Simulation summary

When the (010) surface of CoTi2S4 (C2/m) (8.3 Å film) is calculated with PBEsol (remark: doubtful), the surface energy is 1.0 J/m2.
We ran MS1 on the (100) surface of PdAu (Pmma) (4.7 Å film) (remark: doubtful: it includes the strain energy of another functional's geometry) and found that its surface energy is 1.2 J/m2.
When the tetragonal Sc5Ru4In(1 1 0) surface (P4/mmm, no. 123) (6.8 Å film) is calculated with PET-MAD-S 1.6 (machine-learned potential), the surface energy is 2.0 J/m2.
We ran MACE-MPA-0 (machine-learned potential) on the orthorhombic Sc3Si(0 1 0) surface (Pnma, no. 62) (12.6 Å film) and found that its surface energy is 1.4 J/m2.